[r2SCAN+rVV10] Ca4Pd3H9 in Immm: formation energy per atom = -0.62 eV per atom
[r2SCAN meta-GGA] TiFeSn in F-43m: density ρ = 6.57 g/cm^3, energy relative to competing phases = 138 meV/atom, cohesive energy per atom = 4.31 eV per atom, density of states at the Fermi level = 0.47 per eV per atom
[r2SCAN+rVV10] LiOH (lithium hydroxide) in P4/nmm: exfoliation energy normalised by in-plane area = 20.1 meV/Å^2
[r2SCAN+D4] LuSI in Pmmn: formation energy per atom = -2.02 eV per atom
[r2SCAN+D4] ScOI in R-3m: electron effective mass m* = 1.57 mₑ
[r2SCAN+rVV10] perovskite BaZrS3 in Pnma: density ρ = 4.34 g/cm^3, energy relative to competing phases = -32 meV/atom, cohesive energy per atom = 5.65 eV per atom
[r2SCAN+rVV10] Rb2SeCl4 in P4/mmm: cell volume per atom = 32.1 Å³/atom
[DFT (PBEsol)] MoReB in Fmmm: phonon-limited electrical resistivity at 300 K in the lowest-resistivity direction = 14.13 uOhm cm, ρ_max/ρ_min over crystal directions = 2.10, phonon-limited electrical resistivity at 77 K from the Ziman formula = 2.72 uOhm cm, relative temperature coefficient of the electron-phonon resistivity, d(ln ρ)/dT, at 300 K = 0.39 % per K, Drude scattering time τ at 300 K = 6.1 fs, unscreened plasma energy ħω_p calculated with the PBEsol functional = 6.14 eV
[r2SCAN meta-GGA] ZnAl2GeO6 in R3: largest principal effective mass of holes = 2.83 mₑ, separation ΔE between the top valence band and the next lower band at the hole band edge = 0.27 eV, minimum energy separation to the next conduction band for states near the CBM = 3.00 eV, smallest energy separation to the next band among states near the valence band maximum = 0.10 eV
[HSE06 hybrid DFT] ZnCN2 (zinc cyanamide) in R3m: magnetization M = 0.00 μ_B/atom
[r2SCAN+U+rVV10] BaSr2NiO4 in Immm: formation energy per atom = -2.53 eV per atom
[r2SCAN meta-GGA] Cs2PbSF2 in Pmn21: density ρ = 5.47 g/cm^3, cohesive energy per atom = 3.59 eV per atom